First-principles data

Formula, Space group, Case, Method, Remark, Result
α-cristobalite SiO2(101) with 4.9 single silanols per nm², -, "reaction O-H* + GaEt3 → O-GaEt2* + C2H6 (first ligand exchange), 1.63 nm² cell", r²SCAN+rVV10, this method missed its lab check on barriers, "surface reaction barrier from the adsorbed reactant, E_act 0.73 eV; transition state energy with respect to the isolated reactants -0.27 eV; reverse activation energy from the adsorbed products 1.60 eV; overall barrier height, largest energy difference between any state and a later, higher one, counting desorption 0.73 eV"
amorphous InGaZnO4, -, "Ga atom (bonded to 4 O; 3.62 Å from the defect) at an O vacancy (charge 0; the missing O was bonded to 2 In and 1 Zn; nearest metals In at 1.8 Å, In at 1.8 Å, Zn at 2.9 Å, Zn at 3.4 Å and Ga at 3.6 Å)", DFT-r2SCAN, such values missed their lab check; a learned potential made the glass, ⁷¹Ga quadrupole coupling C_Q (eQV_zz/h) 16.1 MHz; EFG asymmetry parameter η 0.27
anatase O₂Ti, -, substitutional B on the Ti site, DFT-r2SCAN, -, no. of unpaired electrons for defect charge +3 0.0; no. of unpaired electrons for defect charge +2 1; no. of unpaired electrons for defect charge +1 0.0; no. of unpaired electrons for defect charge -1 0.0
cubic SZn, F4̄3m, "anti-phase boundary on the (110) plane, at +2% equibiaxial in-plane strain, after lateral sliding from ideal registry", DFT-r2SCAN, not checked against measurements, planar fault energy 2406 mJ/m²
the reactant complex of the gas-phase oxidative addition PtCl2(CO)2 + CH3OH → PtH(CH3O)Cl2(CO)2, -, singlet, ωB97X-D3(BJ), -, oxygen–hydrogen distance for the bond that the reaction cleaves 0.97 angstrom; O-H Mayer bond order (bond broken by the reaction) 0.95; d(Pt–O) for the bond formed by the reaction 3.27 angstrom; Mayer bond order for the platinum–oxygen bond established in the course of the reaction 0.05; d(Pt–H) for the bond formed by the reaction 3.13 angstrom; Mayer bond order for the platinum–hydrogen bond established in the course of the reaction 0.00
"slab model of the tetragonal HfO₂ (110) surface (P42/nmc, free-standing, 6 cation layers)", -, "indices for (a, b, c) = (3.6, 3.6, 5.2) Å, 4 H₂O(ads) per 26 Å² on each side", one-shot HSE06 on r²SCAN+rVV10 orbitals and geometries, not checked against measurements; some molecules are loosely bound and turn easily; sensitive to the arrangement of H; the k-mesh can miss a band edge, "EA (bulk band edge, mean of both faces) 0.98 eV"
amorphous Si3N4 with 4.3 NH2 and 4.3 NH per nm², -, "reaction C7H5O2* + H* → PhCOOH at a full inhibitor layer of benzoic acid (bound by PhCOOH + NH2* → C7H5O2* + NH3; 4.3 per nm²), 1.16 nm² cell", transition-state theory on HSE06-D3(BJ)//r²SCAN+rVV10, r2SCAN+rVV10 missed its lab check on layers' densities and losses; its edge-sharing tetrahedra may be unusually reactive; one patch of a glass that a learned potential made; the saddle may be that of another motion; the slab has a lower form, kB T² d ln k_fwd/dT at 250 °C 2.50 eV; lg(k_forward/s⁻¹) at 250 °C -10.3
cubic RhSi, P2₁3, "freestanding [110]-oriented nanowire, 0.86 nm in diameter,, 30 atoms per unit cell, composition Rh₁₅Si₁₅, T = 300 K, transport along the wire axis", PBEsol + non-self-consistent spin-orbit coupling on rescaled r²SCAN geometries, not checked against measurements; functionals differ widely on its moments; the k-mesh may miscount a channel, conductance in the ballistic limit (Fermi energy shifted by -0.2 eV) 1.43 G₀; conductance in the ballistic limit (Fermi energy shifted by -0.1 eV) 0.852 G₀; conductance in the ballistic limit (Fermi energy shifted by +0.1 eV) 0.953 G₀; conductance in the ballistic limit (Fermi energy shifted by +0.2 eV) 1.50 G₀
gas-phase DEA reaction CBr₂ + e⁻ → CBr⁻ + Br, -, -, B2GP-PLYP-D3(BJ)//ωB97X-D3(BJ), not checked against measurements, thermodynamic energy threshold E_thr at 0 K 1.16 eV
cubic InLi₂Pt, F4̄3m, -, DFT-r2SCAN, -, a 6.3282 angstrom
NbIr, Pmma, "r2SCAN structure, axes b < c < a", r²SCAN + SOC + Boltzmann transport with a constant mean free path, the same calculation in r2SCAN missed its lab check, Hall carrier density at 295 K from the absolute value of the average Hall coefficient 7.82 ×10²² cm⁻³; carrier Hall mobility normalised to a mean free path of 1 nm at 295 K 0.917 cm²/(V s)
reaction of HF with Si(OH)F₂–OSiH₃ (model compound for SiO₂) that cleaves the Si–O linkage in aqueous solution, -, "plus 3 explicit H2O, etchant conc. 1 M, proceeding associatively", r²SCAN-D4/SMD//B3LYP-D4, this method missed its lab check, "Gibbs free energy of the reactant complex relative to the separated reactants at 25 °C 14.0 kJ mol⁻¹; G_rel of the 1st TS (Si–F formation with 2-fold H transfer, 25 °C, separated reactants as reference) 29.0 kJ mol⁻¹; ΔG(INT1, adduct) at 25 °C relative to separated reactants 2.1 kJ mol⁻¹; G(INT2, adduct) − G(separated reactants) at 25 °C 25.7 kJ mol⁻¹; TS3 free energy vs. free reactants (Si-O bond rupture, 25 °C) 26.4 kJ mol⁻¹; ΔG of the product complex vs. separated reactants (25 °C) 13.4 kJ mol⁻¹"
CH₃O-covered Ir(211), -, simulation cell of 1.09 nm² in the surface plane, optB88-vdW//rev-vdW-DF2, -, "average formation energy ΔE_form per adsorbed species at 0.9 adsorbates/nm², with gaseous CH₄, H₂O and H₂ as references 0.18 eV; average formation energy ΔE_form per adsorbed species at 1.8 adsorbates/nm², with gaseous CH₄, H₂O and H₂ as references 0.21 eV; average formation energy ΔE_form per adsorbed species at 3.7 adsorbates/nm², with gaseous CH₄, H₂O and H₂ as references 0.37 eV; average formation energy ΔE_form per adsorbed species at 5.5 adsorbates/nm², with gaseous CH₄, H₂O and H₂ as references 0.58 eV; average formation energy ΔE_form per adsorbed species at 7.3 adsorbates/nm², with gaseous CH₄, H₂O and H₂ as references 0.70 eV; average formation energy ΔE_form per adsorbed species at 8.2 adsorbates/nm², with gaseous CH₄, H₂O and H₂ as references 0.74 eV"
amorphous In-Zn mixed oxide with a molar In-to-Zn ratio of 1:1, -, O atom (of those within 4 Å) whose 1s level changes most at an O vacancy (charge +2), LAK with a full core hole on r²SCAN geometries, such values missed their lab check; a learned potential made the glass; some sites aren't minima in HSE06; some sites include a lasting rearrangement of the glass, "mean change in the oxygen K-edge X-ray absorption onset energy of the same atom on introducing the defect (16 sites) -0.27 eV; minimum signed shift among 16 sites of the O K-edge NEXAFS onset from that of the same atom in the defect-free cell -0.79 eV; O K-edge XANES onset shift vs. the same atom without the defect (max of 16 sites) 0.24 eV; 1σ scatter of the energy shift of the O K-edge XAS onset over 16 sites 0.30 eV; avg. O K-edge XAS ΔE_onset (6 sites bonded to 2 In + 2 Zn, ref. same atom without defect) -0.29 eV; avg. O K-edge XAS ΔE_onset (4 sites bonded to 3 In + 1 Zn, ref. same atom without defect) -0.13 eV"
"F⁻ formation from gaseous HfH₂F₂ by electron-induced ion-pair dissociation, leaving HfH₂F⁺", -, -, B2GP-PLYP-D3(BJ)//ωB97X-D3(BJ), not checked against measurements, thermodynamic energy threshold E_thr at 0 K 11.35 eV
CH₂NH(ads) → CHNH(ads) + H(ads) on Al₃Sc(111) with mixed Al/Sc termination, -, -, optB88-vdW//rev-vdW-DF2, not checked against measurements, ΔEr (each adsorbed species calculated separately) 0.12 eV
gaseous Ni(CO)3(NMe3)⁻, -, "doublet, in loosely held pieces, anion of: tricarbonyl(trimethylamine)nickel", ωB97X-D3(BJ), -, stockholder (Hirshfeld) charge on Ni -0.20 e; Hirshfeld spin population ρ_spin(Ni) 0.10
scission of chemisorbed SiFN(CH₃)₂ into adsorbed N(CH₃)₂ and adsorbed SiF on CsCl-type RuSi(110) with Ru/Si termination, -, -, rev-vdW-DF2, this method missed its lab check, barrier height from the adsorbed reactant to the transition state 1.07 eV
amorphous Ga-Zn mixed oxide with a molar Ga-to-Zn ratio of 1:5, -, "O atom (bonded to 1 Ga and 2 Zn; 3.02 Å from the defect) at an O vacancy holding one H (charge -1; as H on metal; the missing O was bonded to 4 Zn; nearest metals Zn at 1.4 Å, Zn at 1.6 Å, Zn at 1.8 Å, Zn at 2.2 Å and Zn at 3.6 Å)", DFT-r2SCAN, "not checked against measurements; a learned potential made the glass; metals trap two of the electrons, and in HSE06 such forms are almost never as stable as charge +1; without the cell's charged background, about 0.2 eV higher per unit of positive charge; with the core hole its sign may differ", initial-state contribution to the O 1s binding energy shift from the average over O atoms in the defect-free film -0.12 eV; initial-state O 1s core-level binding energy shift relative to the same atom in the defect-free structure -0.01 eV
splitting of surface-bound MoO(NH₂)Cl₂ into surface-bound MoO(NH₂)Cl and one chlorine adatom on the (001) face of beta-Mo₂N terminated by molybdenum and nitrogen, -, -, harmonic transition-state theory on optB88-vdW//rev-vdW-DF2, the same calculation in rev-vdW-DF2 missed its lab check on barriers; the program warned about an electronic state, "200 °C forward rate constant, log10(k/s⁻¹) 7.5; 300 °C forward rate constant, log10(k/s⁻¹) 8.5; 400 °C forward rate constant, log10(k/s⁻¹) 9.2; lg(k_rev/s⁻¹) at 300 °C, site-normalised, unit coverages 10.1"
Ag lattice-matched in-plane to an Rh(100) substrate, -, -, r²SCAN+rVV10, this method missed its lab check on wetting, "formation energy per atom of monolayer 1 relative to the unstrained bulk metal (negative = wetting) -0.42 eV; layer-resolved formation energy per atom, ML 2, relative to unstrained bulk metal 0.03 eV; layer-resolved formation energy per atom, ML 3, relative to unstrained bulk metal 0.07 eV; change in surface free energy from the first ML at 0 K, with the metal chemical potential set to the bulk metal -0.95 J/m2; binding energy per atom of the first monolayer relative to free atoms (positive = bound) 3.60 eV; energy per atom for the first ML to go subsurface, under the outermost substrate layer 1.03 eV"
"bare p(2×2) reconstruction of Ge(100), dimers buckled", -, "reaction MoO2Cl2 → MoO2Cl* + Cl* (dissociative adsorption), 1.28 nm² slab cell", rev-vdW-DF2//r²SCAN+rVV10, r2SCAN+rVV10 missed its lab check on barriers, "surface reaction barrier from the adsorbed reactant, E_act 0.15 eV; transition state energy with respect to the isolated reactants -1.07 eV; energy barrier of the reverse step 0.49 eV"
two-dimensional α-type In₂Se₃ monolayer, -, "at -2% biaxial strain, in a form that is polar, but stacked as AbBaC, on the polar form's lattice", DFT-r2SCAN, not checked against measurements, ΔE relative to the polar phase 9.11 meV per 5-atom cell
water-solvated [WO(C₄H₄O₅)(OH)₂] complex, -, "distorted octahedral, singlet, ligand bound by 1 alcohol O and 2 carboxyl O, protonated at carboxyl O; ligand, in any protonation state: L-malate", ωB97M-V/SMD//B3LYP-D4 with no outer waters, -, Wiberg bond order from W to the ligand's alcohol O 0.81; WBI_min(W–O_carboxyl) 0.17; W–O(ligand carboxyl) Wiberg bond order (max.) 0.50; W–oxo bond order (Wiberg) 1.81; W-OH bond order (Wiberg) 0.91
amorphous In-Ga-Zn oxide (In:Ga:Zn = 5:1:3), -, "O atom (bonded to 3 In and 1 Zn; 2.97 Å from the defect) at interstitial H (charge +1; as a hydroxyl; nearest metals Zn at 2.4 Å, In at 2.6 Å, Ga at 2.6 Å, In at 2.8 Å and In at 3.1 Å)", HSE06 on r²SCAN geometries, such values missed their lab check; a learned potential made the glass, ¹⁷O quadrupole coupling constant (C_Q) 2.41 MHz
non-crystalline In–Ga–Zn oxide with [In]:[Ga]:[Zn] = 1:1:4, -, "O atom (bonded to 2 In and 1 Zn at 1.96 to 2.08 Å), no defects, quench #4", HSE06 on r²SCAN geometries, such values missed their lab check; a learned potential made the glass, ¹⁷O quadrupole coupling constant (C_Q) 6.26 MHz
"missing oxygen atom in amorphous In-Ga-Zn oxide with In, Ga and Zn in the atomic ratio 2:1:2", -, "EF − E_CBM = 0, Δμ = 0 with respect to ½O₂", HSE06 (relaxed in HSE06), a learned potential made the glass; not checked against measurements, "standard deviation over samples of the lowest formation energy plus long-range migration barrier, charge +2 0.14 eV"
gaseous NbOF2, -, name: difluorooxoniobium, binary-encounter-Bethe (BEB) theory on Hartree-Fock orbitals with an ωB97M-V threshold, not checked against measurements; Hartree-Fock's electronic state may differ from DFT's, 70 eV total electron ionisation (EI) cross-section 6.52 Å²; 100 eV total electron ionisation (EI) cross-section 6.90 Å²; 200 eV total electron ionisation (EI) cross-section 6.21 Å²; 500 eV total electron ionisation (EI) cross-section 4.04 Å²; 1000 eV total electron ionisation (EI) cross-section 2.56 Å²
the gas-phase reaction AsMe2(iBu) → AsMe2 + iBu, -, -, a collision-limit estimate on PBE0-D3(BJ), not checked against measurements, upper limit of log10 k∞ (k∞ in s⁻¹) at 200 °C -8.3; upper limit of log10 k∞ (k∞ in s⁻¹) at 300 °C -3.3; upper limit of log10 k∞ (k∞ in s⁻¹) at 400 °C 0.1
amorphous In-Ga mixed oxide with a molar In-to-Ga ratio of 1:1, -, "In atom (bonded to 5 O at 2.10 to 2.24 Å), no defects, quench #4", DFT-r2SCAN, "such values missed their lab check, which had only other elements; a learned potential made the glass", quadrupole coupling constant C_Q of ¹¹⁵In 239 MHz; EFG asymmetry parameter η 0.65
decomposition of adsorbed Ti(CH₃CH(CH₂)CH₃)Cl₃ to adsorbed TiCl₃ and CH₃CH(CH₂)CH₃ on the aluminum-terminated (110) surface of γ-TiAl, -, -, r²SCAN+rVV10//rev-vdW-DF2, this method puts whole depositions too far uphill; the energy of spin polarization is rev-vdW-DF2's; the slab's lower magnetic state isn't used, ΔEr (each adsorbed species calculated separately) 0.46 eV
isolated neutral Cl–Hf atom pair, -, "lowest electronic state found, interaction energy divided by the bare nuclear Coulomb repulsion", scalar-relativistic r²SCAN, "not checked against measurements; lacks spin-orbit coupling, which matters here", V(r)/[Z₁Z₂e²/(4πε₀r)] at a separation of 1 Å 0.00732; V(r)/[Z₁Z₂e²/(4πε₀r)] at a separation of 1.1 Å 0.00520; V(r)/[Z₁Z₂e²/(4πε₀r)] at a separation of 1.2 Å 0.00370; V(r)/[Z₁Z₂e²/(4πε₀r)] at a separation of 1.3 Å 0.00254; V(r)/[Z₁Z₂e²/(4πε₀r)] at a separation of 1.4 Å 0.00167; V(r)/[Z₁Z₂e²/(4πε₀r)] at a separation of 1.5 Å 0.00102